Calculated properties

| Crystal | Space group | Method | Formation enthalpy [eV per atom] |
|---|---|---|---|
| PdCdCs₂F₆ | I4/mmm | r2SCAN meta-GGA | -2.39 |